First-principles data

calcium lanthanum hafnium nitride (Ca2LaHf6N9) (space group P-31m) by DFT-r2SCAN → energy above competing phases 26 meV/atom, states at Fermi level 0.22 per eV per atom